First-principles data

Calculations on a free-standing [100] NW (diameter 0.48 nm) of RhAl (Pm-3m, no. 221) (4 atoms per repeat, as Al2Rh2) with PBEsol on rescaled r2SCAN geometries (remark: this method missed its lab check on elements' work functions) yield a work function of 4.04 eV. With r2SCAN+rVV10, we obtain for the reaction O-H* + ZrCl4 → O-ZrCl3* + HCl (first ligand exchange) on hydroxylated monoclinic HfO2(-111) with 2.3×10¹⁴ cm⁻² terminal and 2.3×10¹⁴ cm⁻² bridging OH groups (1.31 nm² cell) a zero-point correction to the transition-state energy (relative to the separated reactants) of -0.09 eV and a zero-point correction to the reaction energy (from the separated reactants to the separated products) of -0.11 eV. With HSE06 on r2SCAN geometries, we obtain for an O atom (bonded to 2 In and 2 Ga; 3.09 Å from the defect) at an O vacancy (charge 0; the missing O was bonded to 1 Ga and 3 Zn; nearest metals Ga at 1.5 Å, Zn at 1.5 Å, Zn at 2.6 Å, Zn at 2.7 Å and Ga at 3.6 Å) in amorphous InGaZnO4 (remark: such values missed their lab check; a learned potential made the glass; the sign means little, as η is near 1) a quadrupole coupling C_Q of ¹⁷O of 2.07 MHz. With HSE, we obtain for an O vacancy near the interface of amorphous HfO2 on amorphous Al2O3 (5.2 Å into the amorphous HfO2 from interface 2, at a site bonded to 4 Hf) (remark: one site in one model; a metastable level; a lower structure may be missing; this method missed its lab check) a transition level above valence band of amorphous HfO2 (+2/+1) of 3.94 eV, a transition level below conduction band of amorphous HfO2 (+2/+1) of 1.62 eV, a transition level above valence band of amorphous Al2O3 (+2/+1) of 3.67 eV and a transition level below conduction band of amorphous Al2O3 (+2/+1) of 1.77 eV. With ωB97M-V//ωB97X-D3(BJ), we obtain for the gas-phase dissociative ionization e⁻ + Ir(allyl)(CO)2 → Ir(CO)2⁺ + allyl + 2 e⁻ (remark: not checked against measurements; a ground state's spin is unsure) a thermochemical threshold energy at 0 K of 11.83 eV. Calculations on a surface O atom (bonded to Si, and to Hf of the adsorbate; 0.2 Å above the adsorbate-free surface's top heavy atom) beside the adsorbed product of the step O-H* + Hf(MeCp)2Me(OMe) → O-Hf(MeCp)2Me* + MeOH on SiO2(101) (α-cristobalite, single SiOH: 4.9 nm⁻²) (coverage 0.61 per nm²) with PBEsol ΔSCF on r2SCAN+rVV10 geometries (remark: its lab check passed, but had no case like this; the product may have lower forms) yield a core-level O 1s binding energy (from the vacuum level of the adsorbate-free surface, calibrated to one measured line) of 536.52 eV and a core-level O 1s binding-energy shift (relative to the substrate's own line) of -1.42 eV. Calculations on the reaction [C2H3O2]* + Hf(MeCp)2Me(OMe) → Me* + [C2H3O2]Hf(MeCp)2(OMe)* (Hf(MeCp)2Me(OMe) = methoxo(methyl)bis(methylcyclopentadienyl)hafnium) at a full inhibitor layer of acetic acid (bound by AcOH → C2H3O2* + ½ H2; 7.6 per nm²), less one molecule per cell, on bare Ru(0001) (1.57 nm² cell) with r2SCAN+rVV10 (remark: an unconfirmed saddle) yield a Bader charge of the reacting Ru atom at the transition state of 0.05 e, a Bader charge of the reacting O atom at the transition state of -1.29 e, a Bader charge of the reacting Hf atom at the transition state of 2.36 e and a Bader charge of the reacting C atom at the transition state of -0.34 e. Calculations on an In atom (bonded to 6 O; 2.32 Å from the defect) at an O vacancy (charge +2; the missing O was bonded to 1 In and 3 Ga; nearest metals Ga at 2.2 Å, In at 2.3 Å, Ga at 2.5 Å, Ga at 2.6 Å and Ga at 3.0 Å) in a-In–Ga–Zn–O with cation ratio In:Ga:Zn = 1:3:2 with LAK on r2SCAN geometries (remark: such values missed their lab check, which had only other elements; a learned potential made the glass) yield a quadrupole coupling C_Q of ¹¹⁵In of -78 MHz. With ωB97M-V//ωB97X-D3(BJ), we obtain for the gas-phase addition OsO4 + NH3 → OsO3(NH2)(OH) a Eckart tunneling factor at the highest transition state (100 °C) of 2.2, a Eckart tunneling factor at the highest transition state (200 °C) of 1.6, a Eckart tunneling factor at the highest transition state (300 °C) of 1.4 and a Eckart tunneling factor at the highest transition state (400 °C) of 1.3. Calculations on Sc3Ni4Si4 (Immm, no. 71) (r2SCAN structure, axes a < b < c) with HSE yield a product ρλ of resistivity and mean free path (constant mean free path, along a) of 19.4 ×10⁻¹⁶ Ω m², a product ρλ of resistivity and mean free path (constant mean free path, along b) of 39.6 ×10⁻¹⁶ Ω m², a product ρλ of resistivity and mean free path (constant mean free path, along c) of 29.9 ×10⁻¹⁶ Ω m² and a product ρλ of resistivity and mean free path (constant mean free path, from the conductivity's mean over directions) of 27.2 ×10⁻¹⁶ Ω m². With r2SCAN+rVV10, we obtain for a free-standing (100) film of 6 cation layers cut from antipolar orthorhombic (Pbca) ZrO2 (indexed on a 10.1 × 5.3 × 5.1 Å cell, with 2 × (O replaced by 2 F) on each face per 27 Å² cell) (remark: not checked against measurements) a spacing between cation layers 1 and 2 (counted from the surface, mean of both faces) of 2.557 Å, a spacing between cation layers 2 and 3 (counted from the surface, mean of both faces) of 2.681 Å and a spacing between cation layers 3 and 4 (counted from the surface, mean of both faces) of 2.365 Å. Calculations on the transition state of the gas-phase silylation SiHCl3 + SiHCl3 → SiHCl2SiCl3 + HCl (singlet path) with ωB97X-D3(BJ) yield a Si-Cl distance (breaking bond) of 2.50 Å, a Si-Cl Mayer bond order (breaking bond) of 0.55, a H-Si distance (breaking bond) of 1.76 Å, a H-Si Mayer bond order (breaking bond) of 0.33, a Si-Si distance (forming bond) of 2.65 Å and a Si-Si Mayer bond order (forming bond) of 0.49.